DFT results

| formula | space group | system | functional | remark | ionization energy [eV] | experiment |
|---|---|---|---|---|---|---|
| Ga2AlAsSb2 | #44 | (1 0 0) surface, 6.4 Å thick film | PBE | - | 4.70 | - |
| tetragonal hafnium dioxide | - | (1 0 0) surface, 5.4 Å thick film | revPBE | - | 4.61 | - |
| wurtzite cuprous chloride | #186 | (10-10) surface, 6.6 Å thick film | PBEsol | - | 5.23 | - |
| TiSnF8 | Cmmm | sheet, 2 layers | LDA | - | 10.82 | - |
| TlYS2 | #166 | (11-20) surface, 7.9 Å thick film | r²SCAN | - | 4.96 | - |
| HfSnS4 | #12 | ultrathin sheet, 1 layer thick | vdW-DF-cx | - | 6.48 | - |
| ZrO2 | Pca21 | (100) surface, 7.9 Å film | PBE | doubtful: a label or description may not fit the structure that was computed | 7.05 | - |
| TaVO5 | P21/m | (010) surface, 5.6 Å film | r²SCAN | - | 7.24 | - |
| cubic gallium(III) nitride | - | (1 1 0) surface, 11.1 Å thick film | LDA | - | 6.13 | GaN (P63mc): ionisation energy 7.5 eV (p-type; sum of electron affinity and band gap) |
| ordered In0.5Al0.5P | #31 | (1 0 0) surface, 4.0 Å thick film | PBEsol | - | 5.83 | - |
| 3C-aluminium nitride | - | (1 1 0) surface, 6.2 Å thick film | r²SCAN | - | 5.98 | AlN (P63mc): ionisation energy 9.5 eV (air-exposed epitaxial film, unchanged after sputter and anneal, synchrotron ARUPS) |
| indium(III) nitride | - | (11-20) surface, 9.0 Å thick film | PBEsol | - | 5.42 | - |